- tetragonal Co1 Cu8 [I4/mmm]: DFT-r2SCAN lowest optical phonon at the zone centre (negative if imaginary) 141.3 cm⁻¹
- monoclinic Bi1 O8 Sb1 V2 [P2]: DFT-PBEsol lowest optical phonon at the zone centre (negative if imaginary) 31.97 cm⁻¹, mean electronic relative permittivity 4.823, long-wavelength refractive index (mean over directions) 2.196
- triclinic C2 N2 O2 Sn1 [P1̄]: r²SCAN+rVV10 lowest optical phonon at the zone centre (negative if imaginary) 38.27 cm⁻¹
- double perovskite Ba₂InTaO₆: PET-MAD-S 1.6 (machine-learned potential) lowest optical phonon at the zone centre (negative if imaginary) 77.26 cm⁻¹
- tetragonal Ni1 Pd2 Ta1 [P4/mmm], biaxially strained by -3.6% in the (001) plane: EAM (force field) (remark: doubtful: it relaxed to a cell whose proportions differ from the given one's by over 8%) lowest optical phonon at the zone centre (negative if imaginary) 76.60 cm⁻¹
- orthorhombic Ba1 Cd1 In1 Pt2 [F222]: SevenNet-l3i5 (machine-learned potential) lowest optical phonon at the zone centre (negative if imaginary) 55.80 cm⁻¹
- B19 VPt [Pmma], +1.6% uniaxial strain along [010], other dimensions held: DFT-PBEsol lowest optical phonon at the zone centre (negative if imaginary) 91.81 cm⁻¹
- tetragonal Ag1 In1 Mg2 Se4 [I4̄2m], at p = 3 GPa: DFT-r2SCAN lowest optical phonon at the zone centre (negative if imaginary) 37.39 cm⁻¹, mean electronic relative permittivity 5.612, long-wavelength refractive index (mean over directions) 2.369
- monoclinic Bi1 Sb2 Sc1 Se2 Te4 [Pm], biaxially strained by +1.5% in the (010) plane: PET-MAD-S 1.6+D3(BJ) (machine-learned potential) lowest optical phonon at the zone centre (negative if imaginary) 36.47 cm⁻¹
- trigonal S2 Se1 Te1 Ti2 [P3m1]: r²SCAN+rVV10 lowest optical phonon at the zone centre (negative if imaginary) 31.71 cm⁻¹
- Pd3S2 [R32]: DFT-PBEsol lowest optical phonon at the zone centre (negative if imaginary) 120.1 cm⁻¹
- Bi2Sb4O8S [P-1]: DFT-r2SCAN lowest optical phonon at the zone centre (negative if imaginary) 47.38 cm⁻¹
- delafossite CuInO₂ [R3̄m], [0001] axis strained uniaxially by +1%: DFT-r2SCAN lowest optical phonon at the zone centre (negative if imaginary) 122.7 cm⁻¹, mean lattice thermal conductivity at 300 K 31.24 W/(m K), lattice thermal conductivity across the c axis at 300 K 25.93 W/(m K), lattice thermal conductivity along the c axis at 300 K 41.87 W/(m K), mean lattice thermal conductivity at 300 K with a single isotope of each element 32.00 W/(m K)
- monoclinic Na1 Rb1 S2 Zn1 [C2/c]: DFT-HSE06 lowest optical phonon at the zone centre (negative if imaginary) 42.84 cm⁻¹
- cubic C1 Mn3 Zn1 [Pm3̄m], biaxially strained by +1.2% in the (110) plane: DFT-HSE06 lowest optical phonon at the zone centre (negative if imaginary) 132.2 cm⁻¹
- tetragonal Ag1 Er2 Pd1 [P4/mmm]: DFT-HSE06 (remark: doubtful) lowest optical phonon at the zone centre (negative if imaginary) 66.36 cm⁻¹